Simulation summary

Task: estimate the r2SCAN result for Co3Ni3P2S (P-62m).
Answer: ε_d of occupied Ni states -2.96 eV